Relaxed structures from a DFT study of these cases:
- P on Si's site with added H near the interface of SiO2 on Si(001)
- P on Si's site near the interface of SiO2 on Si(001)

They can include metastable forms and reference structures, such as a clean host or a free molecule. Learned potentials proposed many of the starting structures, and made any amorphous part.

A periodic cell (H7O86PSi165, charge +1, net moment 1 μB), relaxed in r2SCAN:
259
Lattice="12.1738 0 0 0 12.1738 0 -0.3008 0.1299 29.8115" pbc="T T T"
O 0.972 8.329 0.002
O 5.977 6.077 0.1
Si 9.37 11.251 0.117
O 3.812 1.395 0.209
Si 2.465 8.955 0.406
Si 2.264 0.927 0.538
O 10.43 10.091 0.481
Si 4.487 5.559 0.633
Si 11.735 7.678 0.633
Si 7.124 10.572 0.631
Si 5.29 1.93 0.696
Si 11.915 3.916 0.728
Si 7.465 6.627 0.667
Si 9.567 3.291 0.888
O 9.893 0.309 1.013
Si 2.331 10.988 1.681
Si 3.526 7.347 1.824
Si 6.12 0.089 1.921
Si 1.123 2.443 1.946
Si 7.211 8.596 1.933
Si 10.918 9.433 1.925
Si 8.424 4.977 2.03
Si 12.113 5.872 1.984
Si 4.827 3.745 2.068
Si 9.671 1.402 2.214
Si 4.182 11.569 3.144
Si 5.333 8.019 3.24
Si 0.525 10.423 3.164
Si 2.926 3.15 3.313
Si 1.775 6.649 3.26
Si 9.048 9.101 3.33
Si 7.813 0.7 3.428
Si 11.591 1.793 3.446
Si 6.652 4.297 3.404
Si 10.257 5.565 3.384
Si 1.137 8.558 4.544
Si 3.556 1.231 4.559
Si 6.004 6.191 4.64
Si 4.762 9.815 4.628
Si 10.889 3.69 4.69
Si 2.376 4.927 4.723
Si 8.451 10.973 4.664
Si -0.037 12.119 4.718
Si 7.217 2.496 4.781
Si 9.665 7.354 4.758
Si 1.79 0.62 6.015
Si 5.345 1.851 6.012
Si 0.532 4.317 6.046
Si 4.214 5.542 6.038
Si 11.533 7.984 6.02
Si 2.941 9.168 5.974
Si 6.605 10.383 6.008
Si 10.272 11.567 6.04
Si 9.077 3.085 6.073
Si 7.813 6.749 6.056
Si 6 0.042 7.369
Si 9.686 1.24 7.389
Si 1.157 2.466 7.366
Si 4.792 3.691 7.378
Si 8.444 4.916 7.407
Si -0.061 6.148 7.389
Si 3.581 7.367 7.38
Si 7.22 8.575 7.405
Si 10.889 9.772 7.418
Si 2.367 10.979 7.381
Si 7.842 0.65 8.722
Si 11.508 1.868 8.739
Si 2.972 3.093 8.735
Si 10.282 5.534 8.746
Si 1.763 6.742 8.746
Si 4.186 11.598 8.736
Si 6.619 4.285 8.753
Si 5.407 7.956 8.764
Si 9.055 9.161 8.774
Si 0.539 10.411 8.761
Si -0.062 0.073 10.125
Si 3.579 1.266 10.092
Si 7.259 2.468 10.102
Si 10.911 3.702 10.101
Si 2.387 4.914 10.106
Si 6.011 6.107 10.127
Si 9.65 7.317 10.133
Si 1.134 8.565 10.092
Si 4.811 9.797 10.099
Si 8.449 11.018 10.102
Si 5.425 1.848 11.432
Si 2.971 9.181 11.411
Si 1.761 0.692 11.489
Si 9.082 3.108 11.466
Si 0.58 4.287 11.466
Si 4.189 5.515 11.504
Si 7.836 6.692 11.515
Si 11.486 7.94 11.46
Si 6.626 10.417 11.464
Si 10.271 11.642 11.465
Si 6.014 0.065 12.843
Si 9.684 1.311 12.841
Si 4.844 3.651 12.815
Si -0.017 6.106 12.804
Si 3.568 7.395 12.806
Si 7.205 8.567 12.787
Si 10.836 9.778 12.773
Si 2.353 10.989 12.759
Si 1.198 2.517 12.912
Si 8.466 4.86 12.923
Si 8.997 9.212 14.135
Si 0.516 10.349 14.067
Si 4.147 11.578 14.141
Si 7.844 0.752 14.198
Si 11.515 1.887 14.242
Si 10.377 5.53 14.2
Si 1.767 6.772 14.187
Si 5.387 8.01 14.159
Si 3.1 3.037 14.262
Si 6.59 4.238 14.275
Si 2.846 5.09 15.377
Si 9.735 7.407 15.444
Si -0.102 12.13 15.445
Si 6.028 6.198 15.467
Si 1.095 8.583 15.526
Si 8.384 11.069 15.485
Si 3.579 1.128 15.643
Si 10.76 3.662 15.644
Si 4.795 9.806 15.56
Si 7.096 2.399 15.763
H 1.608 3.963 16.304
Si 7.962 6.615 16.673
Si 1.777 0.093 16.814
Si 11.313 8.431 16.84
Si 2.859 9.362 16.823
Si 6.441 10.951 16.813
Si 10.305 11.385 16.777
Si 5.503 1.065 17.031
Si 8.771 3.553 16.955
Si 4.404 5.613 17.04
P 0.395 4.012 17.108
O 8.252 5.087 17.204
O 10.781 9.899 17.3
O 2.352 10.828 17.34
O 0.451 5.51 17.577
H 4.823 4.337 17.692
O 7.839 7.669 17.91
H 10.087 0.084 17.96
O 1.225 0.729 18.218
O 3.07 8.409 18.156
O 6.879 10.195 18.217
O 11.506 7.705 18.293
O 0.679 3.238 18.441
O 9.172 3.076 18.469
Si 4.163 7.318 18.675
Si 11.763 6.226 18.823
Si 7.03 8.706 18.843
O 10.415 5.373 18.949
O 5.537 8.109 19.001
Si 4.54 1.384 19.222
Si 1.502 1.981 19.166
O 3.102 2.231 19.233
Si 9.664 4.105 19.636
O 4.244 12.059 19.8
O 3.715 6.699 20.128
O 5.543 2.176 20.218
O 0.457 6.225 20.156
O 7.844 8.813 20.225
O 10.762 3.358 20.518
O 8.428 4.671 20.471
O 0.76 1.834 20.578
H 2.115 10.962 20.622
O 6.069 5.728 20.803
O 7.947 1.47 21.059
H 2.429 7.881 21.062
Si 3.439 11.384 21.071
O 10.531 0.839 21.186
O 8.65 11.149 21.169
Si 11.492 2.139 21.266
Si 4.694 6.342 21.402
Si 6.508 2.042 21.517
Si 7.267 4.938 21.548
Si 0.549 6.886 21.643
Si 8.119 9.678 21.567
Si 9.036 0.444 21.685
O 1.717 7.994 21.702
O 4.247 10.12 21.671
O 11.329 7.602 22.015
O 6.72 3.526 22.124
O 3.314 0.35 22.214
O 5.017 7.694 22.207
O 3.987 5.222 22.319
O 6.733 9.753 22.375
O 9.238 9.024 22.501
O 5.832 1.071 22.631
O 0.783 5.635 22.636
Si 5.222 9.246 22.61
O 11.739 2.627 22.779
O 7.763 5.854 22.785
Si 4.31 1.13 23.218
O 3.879 2.68 23.171
O 9.944 4.556 23.207
Si 10.425 8.211 23.204
O 8.956 0.585 23.294
Si 3.862 4.224 23.593
Si 10.968 3.512 23.898
Si 8.949 5.652 23.872
O 9.763 7.024 24.093
Si 1.065 5.298 24.187
O 11.324 9.121 24.2
O 4.942 9.421 24.201
O 2.442 4.489 24.304
O 11.252 0.245 24.462
Si 9.805 0.949 24.617
O 4.227 0.441 24.684
O 5.037 4.507 24.675
O 10.063 2.534 24.803
O -0.114 4.336 24.756
O 1.669 12.005 24.946
O 1.133 6.672 25.013
O 4.794 7.042 25.138
O 8.385 5.12 25.276
Si 5.416 8.5 25.457
O 7.044 8.49 25.589
Si 0.192 12.162 25.596
Si 11.175 9.368 25.809
Si 3.058 12.272 25.755
O 9.028 0.444 25.91
Si 4.938 5.609 25.864
O 9.575 9.422 26.035
O -0.26 10.745 26.278
Si 1.106 7.372 26.472
O 2.249 8.515 26.502
O 0.291 1.316 26.564
O 11.849 8.129 26.626
Si 8.071 9.255 26.595
O 2.888 1.392 26.722
O 3.281 10.999 26.717
Si 7.743 5.06 26.753
O 3.666 5.236 26.766
O 6.273 5.73 26.755
O 7.446 10.735 26.819
O 4.806 8.974 26.883
O 7.455 3.531 27.173
Si 8.256 12.081 27.2
Si 3.308 9.477 27.254
Si 1.539 1.924 27.455
O 1.736 3.544 27.617
O 1.369 6.198 27.576
O 7.249 1.017 27.785
Si 2.465 5.001 27.811
O 8.727 5.85 27.774
O 8.194 8.455 27.991
Si 7.277 2.509 28.406
O 9.319 11.718 28.361
Si 8.744 7.145 28.785
O 3.014 9.387 28.844
O 1.262 1.204 28.883
H -0.157 4.291 29.132
O 5.885 2.626 29.241
H 6.039 10.483 29.198
O 8.555 2.797 29.347
O 3.15 5.164 29.274
O 10.272 7.415 29.324

A periodic cell (H7O86PSi165, charge +2), relaxed in r2SCAN:
259
Lattice="12.1738 0 0 0 12.1738 0 -0.3008 0.1299 29.8115" pbc="T T T"
O 0.977 8.326 0.004
O 5.98 6.073 0.103
Si 9.373 11.248 0.111
O 3.815 1.391 0.214
Si 2.469 8.952 0.405
Si 2.265 0.926 0.535
O 10.428 10.084 0.478
Si 4.49 5.556 0.633
Si 11.739 7.674 0.629
Si 7.126 10.568 0.626
Si 5.293 1.925 0.695
Si 11.916 3.912 0.726
Si 7.469 6.623 0.665
Si 9.568 3.285 0.886
O 9.895 0.299 1.017
Si 2.331 10.986 1.682
Si 3.53 7.344 1.825
Si 6.122 0.082 1.919
Si 1.123 2.439 1.946
Si 7.213 8.592 1.93
Si 10.918 9.43 1.921
Si 8.425 4.97 2.03
Si 12.115 5.868 1.984
Si 4.829 3.74 2.069
Si 9.672 1.396 2.212
Si 4.184 11.563 3.142
Si 5.337 8.014 3.239
Si 0.525 10.419 3.161
Si 2.927 3.144 3.312
Si 1.777 6.644 3.258
Si 9.049 9.096 3.328
Si 7.813 0.693 3.427
Si 11.591 1.787 3.445
Si 6.654 4.29 3.405
Si 10.259 5.559 3.382
Si 1.137 8.553 4.541
Si 3.556 1.224 4.557
Si 6.005 6.185 4.639
Si 4.763 9.809 4.627
Si 10.889 3.684 4.688
Si 2.377 4.921 4.722
Si 8.452 10.967 4.664
Si -0.039 12.113 4.718
Si 7.217 2.487 4.782
Si 9.665 7.349 4.757
Si 1.79 0.613 6.013
Si 5.343 1.841 6.013
Si 0.532 4.311 6.043
Si 4.215 5.535 6.035
Si 11.534 7.979 6.018
Si 2.941 9.161 5.97
Si 6.607 10.376 6.007
Si 10.271 11.561 6.041
Si 9.078 3.078 6.071
Si 7.814 6.743 6.056
Si 9.683 1.235 7.391
Si 1.156 2.459 7.363
Si 4.792 3.683 7.376
Si 8.445 4.908 7.405
Si -0.061 6.141 7.386
Si 3.582 7.36 7.375
Si 7.223 8.569 7.406
Si 10.889 9.765 7.417
Si 2.366 10.97 7.378
Si 5.997 12.204 7.373
Si 7.838 0.642 8.725
Si 11.508 1.86 8.738
Si 2.971 3.084 8.731
Si 10.283 5.528 8.744
Si 1.764 6.735 8.741
Si 4.181 11.583 8.738
Si 6.62 4.275 8.75
Si 5.406 7.948 8.761
Si 9.056 9.154 8.776
Si 0.538 10.405 8.759
Si -0.064 0.066 10.125
Si 3.572 1.254 10.086
Si 7.255 2.462 10.106
Si 10.908 3.695 10.097
Si 2.385 4.906 10.099
Si 6.014 6.1 10.118
Si 9.652 7.307 10.134
Si 1.128 8.555 10.087
Si 4.806 9.779 10.104
Si 8.448 11.011 10.103
Si 5.415 1.832 11.43
Si 2.956 9.168 11.417
Si 1.761 0.679 11.489
Si 9.084 3.1 11.466
Si 0.58 4.28 11.461
Si 4.189 5.507 11.494
Si 7.833 6.685 11.514
Si 11.487 7.934 11.463
Si 6.622 10.409 11.461
Si 10.271 11.635 11.465
Si 6.011 0.055 12.842
Si 9.689 1.306 12.841
Si 4.856 3.651 12.804
Si -0.012 6.096 12.804
Si 3.583 7.38 12.805
Si 7.208 8.563 12.783
Si 10.836 9.771 12.775
Si 2.35 10.979 12.768
Si 1.202 2.514 12.904
Si 8.47 4.857 12.918
Si 8.992 9.213 14.133
Si 0.511 10.342 14.072
Si 4.149 11.565 14.144
Si 7.844 0.745 14.189
Si 11.529 1.877 14.243
Si 10.375 5.538 14.203
Si 1.763 6.765 14.21
Si 5.386 8.015 14.157
Si 3.111 3.009 14.267
Si 6.597 4.216 14.271
Si 2.896 5.08 15.38
Si 5.979 6.171 15.439
Si 9.697 7.403 15.45
Si 1.073 8.578 15.542
Si 8.377 11.067 15.48
Si -0.104 12.123 15.455
Si 10.754 3.658 15.637
Si 4.787 9.795 15.572
Si 3.59 1.108 15.656
Si 7.096 2.379 15.761
H 1.538 4.034 16.226
Si 7.919 6.593 16.687
Si 1.775 0.082 16.824
Si 2.848 9.349 16.831
Si 6.442 10.941 16.817
Si 10.288 11.399 16.779
Si 11.274 8.438 16.856
Si 5.511 1.051 17.044
Si 8.76 3.536 16.961
P 0.371 4.101 17.079
Si 4.387 5.595 17.096
O 8.221 5.066 17.194
O 10.757 9.911 17.3
O 2.352 10.817 17.344
O 0.455 5.569 17.592
H 4.857 4.313 17.693
O 7.801 7.64 17.92
H 10.067 0.102 17.958
O 1.235 0.713 18.233
O 3.052 8.39 18.16
O 6.893 10.186 18.214
O 0.744 3.227 18.301
O 11.472 7.735 18.318
O 9.166 3.075 18.474
Si 4.155 7.331 18.712
Si 11.736 6.259 18.848
O 10.403 5.376 18.906
Si 7.026 8.705 18.859
O 5.523 8.13 19.016
Si 1.524 1.994 19.135
Si 4.549 1.381 19.23
O 3.12 2.244 19.205
Si 9.655 4.12 19.63
O 4.234 12.061 19.802
O 5.551 2.177 20.218
O 0.429 6.231 20.173
O 3.709 6.7 20.151
O 7.856 8.811 20.227
O 0.764 1.909 20.537
O 10.776 3.397 20.497
O 8.424 4.695 20.46
H 2.103 10.98 20.633
O 6.064 5.73 20.805
O 7.954 1.468 21.05
H 2.424 7.896 21.091
O 8.681 11.151 21.149
Si 3.43 11.393 21.083
O 10.542 0.869 21.155
Si 11.497 2.173 21.25
Si 4.698 6.348 21.426
Si 6.519 2.041 21.52
Si 7.267 4.946 21.55
Si 8.126 9.693 21.566
Si 9.056 0.45 21.67
Si 0.535 6.901 21.663
O 1.687 8.026 21.696
O 4.231 10.122 21.676
O 11.309 7.603 22.027
O 6.735 3.528 22.118
O 3.319 0.365 22.217
O 5.03 7.709 22.206
O 3.991 5.233 22.341
O 6.726 9.789 22.346
O 9.226 9.034 22.518
O 5.84 1.073 22.631
O 0.796 5.65 22.644
Si 5.226 9.264 22.611
O 11.742 2.649 22.763
O 7.762 5.863 22.784
Si 4.319 1.136 23.226
O 3.893 2.687 23.175
O 9.942 4.567 23.205
Si 10.413 8.219 23.221
O 8.979 0.582 23.277
Si 3.865 4.227 23.612
Si 10.967 3.521 23.893
Si 8.943 5.657 23.878
O 9.751 7.032 24.107
Si 1.068 5.303 24.198
O 11.324 9.125 24.208
O 4.959 9.432 24.202
O 2.44 4.484 24.313
O 11.267 0.252 24.456
Si 9.817 0.947 24.609
O 4.237 0.444 24.688
O 5.039 4.51 24.692
O 10.065 2.534 24.79
O -0.117 4.342 24.755
O 1.681 12.008 24.95
O 1.137 6.675 25.024
O 4.803 7.049 25.134
O 8.376 5.116 25.275
Si 5.427 8.505 25.459
O 7.054 8.491 25.589
Si 0.202 12.168 25.596
Si 11.18 9.376 25.818
Si 3.067 12.276 25.762
O 9.034 0.439 25.898
Si 4.941 5.621 25.873
O 9.581 9.428 26.045
O -0.255 10.754 26.28
Si 1.11 7.378 26.482
O 2.256 8.519 26.507
O 0.298 1.324 26.56
O 11.855 8.137 26.634
Si 8.076 9.257 26.599
O 2.896 1.398 26.726
O 3.29 11.003 26.724
Si 7.741 5.064 26.755
O 3.665 5.256 26.771
O 6.275 5.742 26.765
O 7.449 10.736 26.821
O 4.814 8.977 26.884
O 7.45 3.537 27.177
Si 8.262 12.083 27.192
Si 3.317 9.48 27.256
Si 1.544 1.931 27.453
O 1.739 3.551 27.616
O 1.369 6.205 27.589
O 7.255 1.019 27.776
Si 2.465 5.007 27.815
O 8.733 5.851 27.771
O 8.196 8.456 27.996
Si 7.279 2.508 28.403
O 9.325 11.723 28.357
Si 8.748 7.143 28.783
O 3.023 9.387 28.848
O 1.264 1.211 28.882
H -0.153 4.285 29.132
O 5.888 2.619 29.244
H 6.035 10.477 29.197
O 8.558 2.793 29.345
O 3.151 5.16 29.279
O 10.276 7.411 29.324

A periodic cell (H7O86PSi165, charge +2), relaxed in r2SCAN:
259
Lattice="12.1738 0 0 0 12.1738 0 -0.3008 0.1299 29.8115" pbc="T T T"
O 0.978 8.317 0.014
O 5.981 6.059 0.109
Si 9.374 11.24 0.102
O 3.822 1.381 0.23
Si 2.473 8.944 0.395
Si 2.269 0.923 0.53
O 10.421 10.068 0.479
Si 4.489 5.546 0.628
Si 11.737 7.666 0.629
Si 7.125 10.561 0.616
Si 5.304 1.913 0.697
Si 11.914 3.902 0.728
Si 7.47 6.615 0.664
Si 9.564 3.272 0.889
O 9.895 0.283 1.023
Si 2.329 10.977 1.692
Si 3.529 7.333 1.833
Si 6.123 0.064 1.928
Si 7.206 8.584 1.93
Si 10.909 9.422 1.925
Si 1.119 2.429 1.956
Si 8.421 4.957 2.031
Si 12.11 5.856 1.997
Si 4.826 3.729 2.076
Si 9.667 1.38 2.216
Si 4.182 11.552 3.148
Si 5.333 8.003 3.244
Si 0.521 10.403 3.164
Si 2.925 3.129 3.318
Si 1.773 6.633 3.26
Si 9.042 9.08 3.328
Si 7.811 0.675 3.435
Si 11.584 1.773 3.45
Si 6.649 4.278 3.409
Si 10.25 5.544 3.388
Si 3.553 1.204 4.576
Si 5.995 6.168 4.649
Si 1.129 8.539 4.554
Si 4.755 9.794 4.637
Si 10.879 3.665 4.702
Si 2.366 4.903 4.732
Si 8.446 10.946 4.676
Si -0.048 12.096 4.727
Si 7.209 2.468 4.789
Si 9.652 7.331 4.763
Si 1.775 0.598 6.025
Si 5.336 1.829 6.027
Si 4.202 5.52 6.045
Si 11.52 7.962 6.021
Si 2.932 9.151 5.981
Si 6.598 10.36 6.016
Si 9.062 3.064 6.082
Si 0.518 4.3 6.052
Si 7.802 6.728 6.064
Si 10.26 11.549 6.051
Si 9.664 1.218 7.407
Si 1.14 2.443 7.376
Si 4.774 3.667 7.392
Si 8.425 4.891 7.419
Si 12.093 6.126 7.398
Si 3.566 7.345 7.386
Si 7.203 8.547 7.418
Si 10.877 9.743 7.425
Si 2.351 10.95 7.397
Si 5.988 12.184 7.385
Si 7.815 0.635 8.745
Si 11.486 1.854 8.748
Si 2.95 3.072 8.745
Si 1.743 6.723 8.749
Si 4.17 11.568 8.749
Si 6.596 4.267 8.765
Si 10.262 5.513 8.753
Si 5.39 7.928 8.777
Si 9.04 9.141 8.779
Si 0.516 10.385 8.772
Si -0.081 0.048 10.124
Si 3.559 1.237 10.094
Si 7.22 2.455 10.127
Si 10.886 3.685 10.114
Si 2.361 4.897 10.11
Si 5.985 6.081 10.148
Si 9.624 7.289 10.144
Si 1.108 8.529 10.111
Si 4.778 9.756 10.117
Si 8.431 10.989 10.109
Si 2.937 9.132 11.444
Si 1.746 0.652 11.482
Si 5.375 1.845 11.46
Si 9.048 3.104 11.474
Si 0.556 4.275 11.473
Si 4.152 5.493 11.518
Si 7.811 6.679 11.53
Si 11.451 7.909 11.479
Si 6.6 10.395 11.463
Si 10.251 11.632 11.464
Si 9.663 1.302 12.83
Si 7.166 8.548 12.8
Si 10.818 9.759 12.771
Si 2.327 10.954 12.771
Si 5.987 12.216 12.833
Si 1.186 2.482 12.878
Si 4.777 3.643 12.855
Si 8.44 4.848 12.948
Si -0.055 6.063 12.85
Si 3.52 7.342 12.854
Si 8.966 9.223 14.116
Si 0.496 10.302 14.086
Si 4.134 11.547 14.137
Si 7.819 0.746 14.169
Si 11.517 1.869 14.191
Si 10.329 5.5 14.238
Si 5.339 7.995 14.178
Si 3.028 2.999 14.304
Si 6.54 4.242 14.28
Si 1.72 6.706 14.264
Si 9.692 7.405 15.425
Si -0.103 12.123 15.403
Si 5.928 6.178 15.492
Si 8.364 11.072 15.461
Si 3.592 1.096 15.63
Si 2.538 4.915 15.61
Si 1.047 8.55 15.572
Si 4.757 9.795 15.58
Si 7.092 2.396 15.718
Si 10.973 3.395 15.946
Si 7.893 6.642 16.649
Si 10.285 11.432 16.749
Si 1.765 0.117 16.792
Si 6.435 10.936 16.8
Si 8.751 3.583 16.948
P 0.762 4.336 16.935
Si 11.233 8.453 16.871
Si 2.81 9.377 16.858
Si 5.53 1.048 17.014
H 11.145 2.317 17.024
O 8.214 5.108 17.121
Si 4.301 5.587 17.075
O 10.733 9.943 17.272
O 2.292 10.846 17.361
O 0.458 5.746 17.562
H 4.787 4.346 17.748
H 10.046 0.131 17.926
O 7.825 7.674 17.904
O 1.235 0.875 18.135
O 1.206 3.484 18.186
O 3.041 8.433 18.19
O 6.873 10.195 18.207
O 11.35 7.775 18.354
O 8.999 3.124 18.494
Si 4.128 7.33 18.7
O 10.388 5.35 18.826
Si 11.687 6.285 18.819
Si 7.016 8.708 18.843
Si 1.625 2.13 19.047
O 5.522 8.105 18.975
Si 4.637 1.34 19.227
O 3.224 2.19 19.25
Si 9.609 4.152 19.602
O 4.345 12.015 19.805
O 5.656 2.139 20.193
O 0.354 6.234 20.165
O 3.704 6.736 20.167
O 7.83 8.82 20.224
O 0.78 2.057 20.409
O 10.719 3.393 20.445
O 8.453 4.803 20.481
H 2.142 11.038 20.595
O 6.064 5.75 20.807
O 10.619 0.863 21.128
O 8.04 1.492 21.074
H 2.398 7.908 21.06
O 8.723 11.152 21.111
Si 3.476 11.402 21.067
Si 11.525 2.212 21.169
Si 4.703 6.374 21.425
Si 6.591 2.046 21.516
Si 8.127 9.713 21.548
Si 9.133 0.44 21.645
Si 7.274 4.983 21.554
Si 0.51 6.915 21.637
O 1.644 8.056 21.642
O 4.21 10.108 21.695
O 11.287 7.603 22.039
O 6.772 3.544 22.097
O 3.381 0.381 22.198
O 5.062 7.721 22.222
O 4.002 5.256 22.345
O 6.727 9.844 22.33
O 9.206 9.044 22.522
O 5.898 1.098 22.64
O 0.821 5.675 22.623
Si 5.242 9.28 22.613
O 11.767 2.692 22.688
O 7.741 5.881 22.815
Si 4.37 1.152 23.215
O 3.927 2.698 23.169
O 9.947 4.594 23.187
Si 10.396 8.23 23.223
O 9.045 0.522 23.258
Si 3.883 4.237 23.602
Si 10.985 3.534 23.834
Si 8.946 5.668 23.88
O 9.738 7.05 24.125
Si 1.085 5.309 24.17
O 11.316 9.138 24.204
O 4.99 9.447 24.21
O 2.456 4.487 24.303
O 11.32 0.255 24.442
Si 9.864 0.937 24.581
O 4.274 0.459 24.681
O 10.094 2.53 24.725
O -0.103 4.345 24.715
O 5.054 4.519 24.689
O 1.722 12.004 24.949
O 1.157 6.673 25.016
O 4.813 7.059 25.136
O 8.402 5.104 25.281
Si 5.448 8.511 25.46
O 7.075 8.488 25.598
Si 0.242 12.164 25.587
Si 11.2 9.38 25.814
Si 3.109 12.281 25.755
O 9.087 0.448 25.889
Si 4.957 5.628 25.866
O 9.605 9.43 26.072
O -0.225 10.755 26.275
Si 1.131 7.38 26.467
O 2.278 8.523 26.499
O 0.329 1.319 26.554
O 11.878 8.141 26.628
Si 8.094 9.261 26.602
O 2.928 1.398 26.73
O 3.325 11.009 26.726
Si 7.752 5.066 26.751
O 3.687 5.258 26.775
O 6.291 5.751 26.76
O 7.475 10.745 26.807
O 4.836 8.976 26.891
O 7.452 3.545 27.186
Si 3.337 9.483 27.249
Si 8.296 12.09 27.171
Si 1.57 1.931 27.443
O 1.754 3.551 27.611
O 1.388 6.211 27.583
O 7.28 1.021 27.753
Si 2.478 5.009 27.803
O 8.74 5.854 27.774
O 8.199 8.467 28.009
Si 7.29 2.5 28.395
O 9.34 11.725 28.355
Si 8.748 7.145 28.781
O 3.025 9.387 28.843
O 1.281 1.217 28.878
H -0.145 4.269 29.135
O 5.901 2.595 29.245
H 6.027 10.471 29.192
O 8.566 2.779 29.346
O 3.153 5.154 29.278
O 10.277 7.404 29.328
